{"compound": "Ti-site Ta in amorphous Ti35Al15N50", "system": "averaged over sites", "method": "r²SCAN", "remark": "not checked against measurements; a learned potential made the glass", "ΔE_sub, reference: bulk Ta, bulk Ti [eV]": 1.26}
{"compound": "diamond (C)", "system": "substitutional Zn impurity, charge state 0, 2 unpaired spins, defect concentration 1e20 cm⁻³", "method": "r²SCAN + T-matrix and Boltzmann transport", "remark": "this method missed its lab check; leaves out scattering by the defect's spin or reorientation; rough, as its spin state depends on the k-points", "LTC at 300 K with a 20 nm boundary MFP [W m-1 K-1]": 58.6, "LTC at 300 K with a 100 nm boundary MFP [W m-1 K-1]": 141, "LTC at 300 K with a 1000 nm boundary MFP [W m-1 K-1]": 222}
{"compound": "amorphous In-Ga oxide (In:Ga = 1:5)", "system": "Ga atom (bonded to 5 O at 1.90 to 2.03 Å) (the higher in coupling of 2 such), defect-free, quenched sample 3", "method": "r²SCAN", "remark": "such values missed their lab check; a learned potential made the glass", "⁷¹Ga quadrupole coupling constant (C_Q) [MHz]": -14.8, "electric-field-gradient (EFG) asymmetry η": 0.79}
{"compound": "Si-C bond rupture in the SiF3-CH2F model cluster by F⁻(aq), representing a pristine or plasma-processed low-k film", "system": "3 additional explicit H₂O, etchant at 1 mol L⁻¹, associative reaction path", "method": "ωB97M-V/C-PCM//B3LYP-D4", "remark": "this method missed its lab check; no saddle was found, so a constrained structure stands in for it", "ΔG‡(TS1) vs. separated reactants (Si–F formation, 25 °C) [kJ/mol]": 38.4}